DFT results

| formula | space group | method | result |
|---|---|---|---|
| W2Ru2CuAl3 | P4mm | PET-MAD-S 1.6 (machine-learned potential) | wavenumber of the lowest-lying optical phonon at the Brillouin zone centre (negative if imaginary) 103.2 cm⁻¹ |
| Cs2PdH3Cl | #38 | PBEsol | εs 7.2 |